According to HSE06@PBE, CdMgZn₂Se₄ [No. 111] has a calculated direct gap Eg,dir of 2.103 eV.
At the r2SCAN+rVV10 level, YZn3C2 [P6/mmm] shows a calculated energy gap of 0.00 eV.
As measured, WO3 (P21/c) has a smallest direct gap of 3.5 eV (direct optical gap, photoelectrochemical). According to BLYP, tetragonal WO₃ [No. 130] has a calculated direct gap Eg,dir of 0.615 eV.
At the PBE+U level, Ni2V2Ta2O9 [P-3c1] shows a total magnetic moment per atom of 0.00 μB/atom.
According to PET-OMat-S (machine-learned potential), Mo₂Ni [No. 225] has an E_form of 0.67 eV atom⁻¹.
According to DFT-PBE, Ga2PAs [R3m] (on the lattice of In2PAs) (remark: doubtful) has an isotropic shear modulus μ (Hill approximation) of 28.77 GPa, a Young's modulus E in the Hill approximation of 55.59 GPa, a stiffness matrix element C11 of 56.54 GPa, a stiffness matrix element C12 of -0.76 GPa, a stiffness matrix element C13 of -3.65 GPa and a stiffness matrix element C33 of 59.28 GPa.
At the PET-OMat-S (machine-learned potential) level, HfV3O8 [Cmmm] shows a bulk modulus B of 221 GPa.
According to DFT (LDA), TaRuCoAl [No. 99] has a N(E) within ~0.2 eV of EF of 0.577 states/eV per atom and an average Fermi velocity of 2.833 10⁵ m/s.